First-principles data

With DFT (PBE), we obtain for CsKPb2I6 (P4/mmm) a ΔH_f of -1.1 eV atom⁻¹.
With GFN1-xTB (tight binding), we obtain for ordered MoS0.5Se1.5 (P-6m2) (-1.5% equibiaxial strain in (0001), other strain components zero) (remark: doubtful: it relaxed to a cell whose proportions differ from the given one's by over 8%) a directional harmonic mean hole mass ⟨1/m_h*⟩⁻¹ of 1.490 mₑ, a strain energy of 4.430 meV/atom and a half-trace of the in-plane stress tensor (compression negative) of -2.525 GPa.
Calculations on Hf3N4 (I-43d) with DFT-LDA yield a volume of 15 Å³/atom.
Calculations on 2H β-GaSe (biaxially strained by +1.6% in the (0001) plane) with PET-MAD-S 1.6+D3(BJ) (machine-learned potential) yield a strain energy of 4.531 meV/atom and a half-trace of the in-plane stress tensor (compression negative) of 1.796 GPa.